Simulation summary

α-cristobalite SiO2(101) surface with 4.9 single silanol groups per nm², C atom (bonded to 3 H and C; one of 4 alike) of intact adsorbed Hf(OEt)4, coverage 0.61 per nm² | r2SCAN+rVV10 (remark: at best metastable, as a reacted form is lower) | r(C-H): 1.09 Å | d(C–C): 1.52 Å | vertical offset Δz from the highest non-H atom of the pre-adsorption surface: 3.3 Å
amorphous Ga2O3, O atom (bonded to 3 Ga; 3.46 Å from the defect) at interstitial H (charge -1; as a hydroxyl; nearest metals Ga at 2.5 Å, Ga at 2.5 Å, Ga at 2.8 Å, Ga at 3.0 Å and Ga at 3.0 Å) | HSE06 on r2SCAN geometries (remark: such values missed their lab check; a learned potential made the glass; metals trap two of the electrons, and in HSE06 such forms are almost never as stable as charge +1; includes a lasting rearrangement of the glass) | ¹⁷O quadrupole coupling C_Q (eQV_zz/h): 5.60 MHz
amorphous Si3N4 with 4.3 NH2 and 4.3 NH per nm², reaction N-H* + SiMe2(tBu)(NMe2) → N-SiMe2(tBu)* + HNMe2 (SiMe2(tBu)(NMe2) = (tert-butyl)(dimethylamino)dimethylsilane), 1.16 nm² cell | r2SCAN+rVV10 (remark: not checked against measurements; its edge-sharing tetrahedra may be unusually reactive; one patch of a glass that a learned potential made; the slab has a lower form) | reaction energy to the adsorbed products, relative to the separated reactants: -0.93 eV | overall energy change of reaction from isolated reactants to isolated products: -0.58 eV | ΔE_des (gaseous product): 0.35 eV
O3≡Si• dangling bond near the SiO2/Si0.5Ge0.5(001) interface, with the Si0.5Ge0.5 pseudomorphically strained to Si, 3.6 Å into the amorphous SiO2 from interface 2, total charge 0, reaction: Si• + H2 → Si-H + H | HISS + transition-state theory with a kT/h prefactor (remark: one path at one site in one model; the same calculation in HSE06 missed its lab check) | base-10 logarithm of the zero-point-corrected forward rate in s⁻¹ at 125 °C: 8.3 | base-10 logarithm of the zero-point-corrected forward rate in s⁻¹ at 400 °C: 10.4 | log10 kr (s⁻¹, ZPE-corrected, T = 125 °C): 10.5 | log10 kr (s⁻¹, ZPE-corrected, T = 400 °C): 11.7
reaction cyclo[CCCHCHCH]* → CCHCHCHC* on Si-terminated ZrSi2(021) (axes c < a < b) | harmonic transition-state theory on optB88-vdW//rev-vdW-DF2 (remark: the same calculation in rev-vdW-DF2 missed its lab check on barriers; the saddle has no imaginary mode on a rigid slab) | 200 °C forward rate constant, log10(k/s⁻¹): 2.0 | 300 °C forward rate constant, log10(k/s⁻¹): 3.9 | 400 °C forward rate constant, log10(k/s⁻¹): 5.3 | common logarithm of the rate constant of the back reaction in s⁻¹ at 300 °C: 10.0
sinoite (disilicon dinitride oxide), oxygen–silicon divacancy (V_{O}–V_{Si}), charge 0, spin 1, about C1 symmetry, nucleus: Si with 1 O at 1.62 Å and 3 N at 1.70 to 1.74 Å, 3.4 Å from the atom with the most spin | HSE (remark: the ground state is unsure; the isotropic part lacks core polarization) | isotropic HFCC of ²⁹Si: 16.7 MHz | anisotropic HF interaction constant b for ²⁹Si (defined by A∥ = a + 2b): -0.88 MHz
GaN (space group P6_3mc) doped with 6.1×10²⁰ cm⁻³ of Mg replacing 1.39% of the Ga atoms, periodic array of neutral dopants, at the undoped r2SCAN lattice, no spin-orbit coupling | LAK on r2SCAN geometries (remark: not checked against measurements) | energy shift of the top of the valence band on doping, with the cores of the host atoms lined up: 0.045 eV | Bloch spectral weight of the VB edge: 92 % | Mg-projected weight of the valence-band edge: 0.3 % | doping-induced conduction band edge shift (aligned at the host cores): 0.050 eV | spectral weight PKm(k) of the conduction band edge state: 99 % | Mg share of the CB edge: 0.1 %
amorphous mixed oxide of indium, gallium and zinc in the atomic proportions 3:2:1, In atom (neighbours O at 2.05, 2.13, 2.17, 2.26 and 2.29 Å; nearest metal Zn at 3.09 Å; 4.66 Å from the defect) at an O vacancy (charge +1; the missing O was bonded to 3 In and 1 Ga; nearest metals In at 1.9 Å, In at 2.3 Å, In at 2.5 Å, Ga at 2.8 Å and In at 3.8 Å) | HSE06 on r2SCAN geometries (remark: a learned potential made the glass; it may ionize in a larger cell; this form is never the stable one in HSE06) | site-projected s spin magnetisation (PAW sphere): 0.009 electrons | l = 1 projected spin population in the atom's PAW augmentation sphere: 0.003 electrons | atomic d spin population ρd within the PAW radius: 0.001 electrons
a 4-atom Cu cluster on Si(111), with one H on each top Si atom, lowest form found, unreacted with the surface | GGA-PBEsol (remark: the same calculation in r2SCAN+rVV10 missed its lab check; rests on an intact structure that is metastable against reacting with the surface) | ΔE per atom relative to bulk metal: 1.39 eV | binding energy per atom relative to free atoms (positive = bound): 2.69 eV | energy required to break up into separate 2- and 2-atom clusters on the surface: 2.01 eV
first intermediate in the aqueous cleavage of the Si-N bond of Si(NH2)3-NHSiH3 (a cluster model of silicon nitride) by F⁻, 3 further explicit waters, etchant at 1 mol/L, associative path; at this point: adduct | ωB97M-V/SMD//B3LYP-D4 | Si-N Wiberg bond order (bond to the leaving group): 0.72 | net atomic charge of the silicon centre from intrinsic atomic orbitals: 1.74 e | net atomic charge of the leaving N from IAO population analysis: -1.18 e | Si–F Wiberg index for the newly created bond: 0.39
pair of neutral Li and Ge atoms in vacuum, lowest electronic state found, the interaction energy over the bare nuclei's repulsion | scalar-relativistic r2SCAN (remark: not checked against measurements) | screening function at r = 0.07 Å: 0.589 | screening function at r = 0.1 Å: 0.492 | screening function at r = 0.125 Å: 0.429 | screening function at r = 0.15 Å: 0.374 | screening function at r = 0.2 Å: 0.285 | screening function at r = 0.25 Å: 0.219
niobium arsenide (I41md, No. 109), freestanding 0.59 nm (001) film, 4 atomic layers, unlike faces with the top one Nb-terminated, with 8.3 O atoms/nm² adsorbed in an ordered layer on the top face, 300 K, current along the less conductive in-plane <100> axis | r²SCAN (remark: not checked against measurements) | ballistic electrical conductance per unit transverse length: 2.75 G₀/nm | Sharvin conductance per unit area: 0.362 ×10¹⁵ S/m² | per-area ballistic conductance ratio (G/A)/(G/A)_bulk: 7.17 | σ/σ_bulk (same constant τ): 6.05
the gas-phase dissociative ionization e⁻ + GaH(NH2)2 → Ga(NH2)2⁺ + H + 2 e⁻ | r2SCAN-D4//ωB97X-D3(BJ) (remark: not checked against measurements) | thermochemical threshold Eth(0 K): 10.17 eV
nickel disilicide (Fm-3m, No. 225), freestanding 1.24 nm (111) film, 12 atomic layers, both faces Si-terminated and cut 0.78 Å above the next Ni layer, with 8 H atoms/nm² adsorbed in an ordered layer on the top face, 300 K, current along [10-1], by projection on atomic spheres | r²SCAN | layer-resolved ballistic conductance fraction (layer 12 from the top, Si plane): 9.2 %
germanium (Fd-3m, No. 227), N_Ge at the (111) extrinsic stacking fault, charge 0, with its carrier, as in a heavily doped crystal | HSE06 on r2SCAN geometries (VASP) (remark: not checked against measurements; the cell has little or no gap) | segregation energy at the site closest to the fault plane (negative = bound): -0.039 eV | minimum segregation energy among sites near the fault, negative if attractive: -0.050 eV
O vacancy with added 2 F near the interface of orthorhombic Hf0.5Zr0.5O2(100) on amorphous SiO2, 0.3 Å into the orthorhombic Hf0.5Zr0.5O2 from interface 1 | r²SCAN (remark: one site in one model; the defect moves or rebonds away from this site; not checked against measurements) | energy required to remove 2 F as free atoms, with the charge staying at +2: 5.51 eV | binding energy (positive if bound) relative to 2 free F atoms (Fermi level at the VBM of orthorhombic Hf0.5Zr0.5O2): 5.51 eV
bixbyite indium sesquioxide, N–Si complex (N_{O}–Si_{In}), charge 0, C1 symmetry, local vibrational mode: the 4th highest of 7 found about its light atoms | r²SCAN (remark: its lab check passed, but had no case like this; the structure may be metastable in r2SCAN) | isotopic shift Δν in the harmonic approximation (³⁰Si relative to ²⁸Si at the Si atom of the defect): -5.4 cm⁻¹ | harmonic isotopic shift on replacing a nearby ¹⁶O with ¹⁸O: -18.3 cm⁻¹
gas-phase dissociation AlF3(thf)⁺ (in loosely held pieces) → AlF3⁺ + THF, thf: tetrahydrofuran | ωB97M-V//ωB97X-D3(BJ) (remark: not checked against measurements) | reaction energy for dissociation at 0 K: 5.23 eV
an O vacancy with 2 N in place of 2 O beside it near the interface of amorphous HfO2 on amorphous InGa3Zn2O8, 0.7 Å into the amorphous InGa3Zn2O8 from interface 1 | HSE (remark: one site in one model; the defect moves or rebonds away from this site) | net spin polarization N↑ − N↓ in charge state +2: 0.00 μB
a-Ta2O5 (4.7 OH/nm²), reaction O-H* + Ru(EtCp)2 → O-Ru(EtCp)* + EtCpH (Ru(EtCp)2 = bis(ethylcyclopentadienyl)ruthenium) at a full inhibitor layer of trimethoxy(propyl)silane (bound by Si(nPr)(OMe)3 + H* → SiC5H13O2* + CH4O; 1.6 per nm²), less one molecule per cell,, 1.27 nm² cell, gas at 10 Pa | transition-state theory on HSE06-D3(BJ)//r2SCAN+rVV10 (remark: not checked against measurements; one patch of a glass that a learned potential made; the slab has a lower form; with estimated vibrations) | −kB d ln k_des/d(1/T) of the gaseous product at 250 °C: 1.75 eV | common logarithm of k_des in s⁻¹ for the volatile product at 250 °C: 2.8
(0001) face of ruthenium with 25% of its hcp hollows filled by oxygen in a 2×2 superstructure, C atom (in C2H5; bonded to 3 H and C) of reacted GaEt3 (split into C4H10Ga (on Ru) and C2H5 (on Ru)), coverage 0.99 per nm² | PBEsol ΔSCF on r2SCAN+rVV10 geometries (remark: its lab check passed, but had no case like this; other products may be lower) | binding energy Eb of the carbon 1s level with respect to the Fermi energy after calibration to one experimental line: 283.75 eV
amorphous InGaZnO4, O atom (bonded to 2 Ga and 2 Zn; 2.44 Å from the defect) at interstitial H (charge +1; as a hydroxyl; nearest metals Zn at 2.3 Å, Zn at 2.3 Å, Zn at 2.5 Å, In at 2.6 Å and Ga at 2.9 Å) | r²SCAN (remark: not checked against measurements; a learned potential made the glass; without the cell's charged background, about 0.2 eV higher per unit of positive charge; with the core hole its sign may differ) | initial-state oxygen 1s core-electron binding energy minus its mean value in the film without defects: 0.67 eV | O 1s binding energy shift in the initial-state approximation, relative to the same atom without the defect: 0.07 eV
aqueous-phase hydrolysis of the Si-C linkage by H3O⁺ in the SiF3-CH3 cluster representing a low-κ organosilicate dielectric, 2 further explicit waters, etchant at 1 mol/L, associative path | ωB97M-V/C-PCM//B3LYP-D4 (remark: this method missed its lab check; probably too high, as the hydronium must stay beside the bond) | Gibbs free energy of association of the separated reactants into the reactant complex at 25 °C: 44.2 kJ/mol | ΔG(separated reactants → intermediate adduct) at 25 °C: 78.1 kJ/mol | Gibbs energy of the second transition state relative to the separated reactants (Si-O forms, Si-C breaks and 2 H transfers, 25 °C): 198.3 kJ/mol | G_rel of the product complex (25 °C, reference: infinitely separated reactants): -7.8 kJ/mol
gas-phase reaction PH2(NEtMe) → PH2 + NEtMe | a collision-limit estimate on CCSD(T)//PBE0-D3(BJ) (remark: not checked against measurements) | log10 of the upper limit to the high-pressure-limit rate constant (s⁻¹) at 200 °C: -11.1 | log10 of the upper limit to the high-pressure-limit rate constant (s⁻¹) at 300 °C: -5.9 | log10 of the upper limit to the high-pressure-limit rate constant (s⁻¹) at 400 °C: -2.2